Computed values

Task: estimate the optB88-vdW on rev-vdW-DF2 geometries result for an ordered monolayer of the thiol C11H24S (R-SH → RS* + ½ H2, R = undecyl) on bare Cu(100) (5.26 molecules per nm², 2 per cell) (remark: not checked against measurements; without the metal adatoms that real thiolates bind).
Answer: per-molecule reaction energy ΔE$_{r}$ (from the uncoated surface and gaseous reactant, ΔE$_{r}$ < 0 favorable) -2.63 eV

Q: What does BEEF-vdW on rev-vdW-DF2 geometries give for an ordered monolayer of the thiol C6H6S (R-SH → RS* + ½ H2, R = phenyl) on bare W(110) (3.54 molecules per nm², 1 per cell) (remark: not checked against measurements)?
A: The per-molecule reaction energy ΔE$_{r}$ (from the uncoated surface and gaseous reactant, ΔE$_{r}$ < 0 favorable) is -2.32 eV and the bare-substrate work function is 5.06 eV.

Task: estimate the r²SCAN+rVV10 on rev-vdW-DF2 geometries result for an ordered monolayer of the phosphonic acid C11H25O3P (R-PO(OH)2 → RPO3H* + H*, R = undecyl, H* on a surface anion) on bare α-Al2O3(0001) (5.11 molecules per nm², 1 per cell) (remark: not checked against measurements; protons moved, so the layer isn't quite the equation's product; includes a rearrangement of the surface).
Answer: per-molecule reaction energy ΔE$_{r}$ (from the uncoated surface and gaseous reactant, ΔE$_{r}$ < 0 favorable) -4.55 eV